Computed values

subsurface interstitial S under the Al/Rh-terminated RhAl(110) surface, 1.3 S atoms/nm², most stable site 2.15 to 4.3 Å deep; rev-vdW-DF2 (remark: metastable, as a structure with a displaced host atom lies lower); height h of S above the top atoms of the bare surface: -2.97 Å; shortest S–Al distance: 2.15 Å; shortest S–Rh distance: 2.20 Å; net Bader charge of S: -1.11 e
transition state for S penetration into the Nb(110) surface, S areal density 1.6 × 10¹⁴ cm⁻², lowest-energy subsurface site no deeper than 2.15 Å ↔ lowest-energy site at 2.15–4.3 Å depth; rev-vdW-DF2; height h of S above the top atoms of the bare surface: -1.63 Å; shortest S–Nb distance: 2.24 Å; net Bader charge of S: -1.29 e